We ran DFT-r2SCAN on a (101)-oriented surface of CuCa3Sr (#11) and found that its surface energy per unit area is 0.4 J/m^2.
When a (11-2)-oriented surface of C6ON4 (#14) is calculated with r2SCAN+rVV10, the surface energy per unit area is 0.2 J/m^2.
We ran DFT-r2SCAN on a (10-10)-oriented surface of In2Hf6N (#164) and found that its surface energy per unit area is 1.6 J/m^2.
When a (11-20)-oriented surface of Ni3Zr2Si (#194) (no spin) is calculated with DFT-PBEsol, the surface energy per unit area is 2.3 J/m^2.
We ran DFT-r2SCAN on the (11-23) surface of YNi6Ge4 (R-3m) and found that its surface energy per unit area is 1.1 J/m^2.
We ran DFT-r2SCAN on a (110)-oriented surface of Be2IrCo (#225) and found that its surface energy per unit area is 2.4 J/m^2.
When a (015)-oriented surface of ZnAgSr2 (#38) is calculated with DFT-r2SCAN, the surface energy per unit area is 0.5 J/m^2.
We ran DFT-r2SCAN on a (010)-oriented surface of Zn9Co3Sc (#12) and found that its surface energy per unit area is 1.5 J/m^2.